Simulation summary

Crystal, Case, Functional, Remark, Result
interstitial C near SiO2 on the (0001) and (000-1) faces of 4H-SiC, "3.3 Å into the amorphous SiO2 from interface 1, the Si face, (0001), of 4H-SiC against SiO2, bonded to 1 O + 1 Si at charge +2, bonded to 1 O + 2 Si at charge -2", HSE06, one site in one model, "total spin magnetization in charge state +1 1 μ_B; shortest bond length of the C atom, to O, charge state +1 1.198 angstrom; IAO charge of the C atom, charge state +1 0.17 e; largest Hirshfeld atomic magnetic moment, on C, in charge state +1 0.61 μ_B"
oxygen vacancy with incorporated hydrogen near the interface between amorphous SiO2 and the amorphous InGaZnO4 beneath it, 6.3 Å into the amorphous InGaZnO4 from interface 2, HSE06, one site in one model, "total spin magnetization in charge state +1 0.00 μ_B; shortest bond length of the H atom, to Zn, charge state +1 1.675 angstrom; IAO charge of the H atom, charge state +1 -0.41 e"